Simulation summary

| Crystal | Space group | System | Method | Lattice parameter a [Å] | Unit-cell parameter c [Å] | Average bond length at the dopant site (4 nearest neighbors) [Å] | per-atom volume change ΔV/V_0 [%] |
|---|---|---|---|---|---|---|---|
| wurtzite ZnS | P63mc | Zn-site Si (Si_Zn), 1/18 substitution | DFT (r2SCAN) | 3.797 | 6.359 | 2.515 | 1.404 |